{"compound": "initially clean Cu(111) with 1.5 I atoms added per nm²", "system": "recoil ejection of CuI from the surface, recoil of 5.343 eV along the outward normal given to the entire CuI group with the ligands it shares with neighbours, 9 Cu–Cu and 2 I–Cu surface bonds, Cu 2.22 Å beneath the top atom, cell area 0.66 nm², 0 K, one trajectory", "method": "r2SCAN molecular dynamics", "force on the CuI group directed back towards the surface at 248.76 fs [eV/Å]": 0.61, "force on the CuI group directed back towards the surface at 337.05 fs [eV/Å]": 0.23}